First-principles data

With vdW-DF2, we obtain for ZrCp(NMe2)3 adsorbed on bare Co(0001) (coverage 0.68 per nm², intact) a shortest bond from adsorbate N to surface Co of 2.32 angstrom.